Calculated properties

PBEsol run on MgRu2B2 in P4/mbm, #127 finished: DOS near EF (about ±0.2 eV) = 0.406 states/eV per atom